Computed values

TaRuO4 (space group P21/c) by PBEsol -> shortest distance from Ta to its first shell of neighbours 2.011 Å, longest distance from Ta to its first shell of neighbours 2.019 Å
AlCo6Ir2Ta3 (space group Cm) by PBEsol -> shortest distance from Ta to its first shell of neighbours 2.477 Å, longest distance from Ta to its first shell of neighbours 3.174 Å
Mo3TaN4 (space group P2/m) by r²SCAN -> shortest distance from Ta to its first shell of neighbours 2.186 Å, longest distance from Ta to its first shell of neighbours 2.194 Å
VTaP2 (space group C2) by r²SCAN -> shortest distance from Ta to its first shell of neighbours 2.466 Å, longest distance from Ta to its first shell of neighbours 2.550 Å
TaNO (space group C2/m) by PBEsol -> shortest distance from Ta to its first shell of neighbours 1.912 Å, longest distance from Ta to its first shell of neighbours 2.318 Å
B-Ta2O5 (space group C2/c) by r²SCAN -> shortest distance from Ta to its first shell of neighbours 1.843 Å, longest distance from Ta to its first shell of neighbours 2.154 Å
Mo2WTaSe8 (space group Cm) by PBE+D3(BJ) -> shortest distance from Ta to its first shell of neighbours 2.565 Å, longest distance from Ta to its first shell of neighbours 2.568 Å
NbTaSe3 (space group P21/m) by PBE -> shortest distance from Ta to its first shell of neighbours 2.533 Å, longest distance from Ta to its first shell of neighbours 2.741 Å
Ta6O (space group C2/m) by PBEsol -> shortest distance from Ta to its first shell of neighbours 2.052 Å, longest distance from Ta to its first shell of neighbours 2.247 Å
WTa3C4 (space group C2/c) by LDA -> shortest distance from Ta to its first shell of neighbours 2.179 Å, longest distance from Ta to its first shell of neighbours 2.232 Å
TaSbO5 (space group Pm) by PBEsol -> shortest distance from Ta to its first shell of neighbours 1.864 Å, longest distance from Ta to its first shell of neighbours 2.199 Å
TaCrTe4 (space group P2/m) by rev-vdW-DF2 -> shortest distance from Ta to its first shell of neighbours 2.772 Å, longest distance from Ta to its first shell of neighbours 2.801 Å
WTaSe4 (space group C2/m) by PBE+D3(BJ) -> shortest distance from Ta to its first shell of neighbours 2.571 Å, longest distance from Ta to its first shell of neighbours 2.591 Å
ordered Ta0.25Nb0.75N (space group Pm), +0.5% uniaxial strain along [010] by PBE (remark: doubtful: the cell may not be fully relaxed) -> shortest distance from Ta to its first shell of neighbours 2.098 Å, longest distance from Ta to its first shell of neighbours 2.129 Å
TaNbP2 (space group Cm) by PBEsol -> shortest distance from Ta to its first shell of neighbours 2.514 Å, longest distance from Ta to its first shell of neighbours 2.526 Å
ordered Ta0.6Nb0.4C (space group C2/m) by PBEsol -> shortest distance from Ta to its first shell of neighbours 2.208 Å, longest distance from Ta to its first shell of neighbours 2.226 Å